ordered HgS0.4Te0.6 (I-4m2)
functional: PBEsol
E_f: -0.1 eV/atom

gamma-Nb5Si3, silicon-site iron (FeSi), 1 in every 12 substituted
functional: PET-OMat-S (machine-learned potential)
substitutional energy: 1.6 eV

HfTiPd4Al2 (P-6m2), (11-20) surface plane, t_film = 6.3 Å
functional: HSE06
remark: doubtful: it includes the strain energy of another functional's geometry
specific surface energy: 1.9 J/m²

Co2Ni3Cu (P-3m1)
functional: PBEsol
C13: 120.0 GPa
C33: 414.3 GPa
C44: 85.97 GPa
maximum local spin moment: 1.677 μB
ν_VRH: 0.303
longitudinal sound speed in the polycrystalline material: 6.176 km/s

Sr2GaSbP (P21/m), (100) surface plane, t_film = 7.0 Å
functional: mBEEF
D(E) averaged from about 0.2 eV below to about 0.2 eV above E_F: 0.286 states/eV per atom

Pt4S2Se3Te3 (Cm)
functional: r²SCAN+D3(BJ)
unit-cell edge length a: 21.65 Å
cell length b: 3.814 Å
c: 6.583 Å
mass density: 9.370 g cm⁻³
average nearest-neighbor distance ⟨d_NN⟩: 2.514 Å
interaxial angle β in the conventional cell: 107.3 °

ScInGa2O6 (Imm2)
functional: HSE06
E_f: -2.3 eV/atom

ScNi2Sb (P63/mmc), (10-10) surface plane, t_film = 10.9 Å
functional: PBEsol
D(E) averaged from about 0.2 eV below to about 0.2 eV above E_F: 0.666 states/eV per atom